Computed values

| crystal | space group | functional | volume [Å³/atom] |
|---|---|---|---|
| FeMn | P4/mmm | PET-OMat-S (machine-learned potential) | 11.1 |